{"formula": "MnCd7As16", "sg": "C2, No. 5", "case": "long dopant–dopant distance", "xc": "HSE06 hybrid DFT", "shortest distance between the two Mn atoms [Å]": 5.257}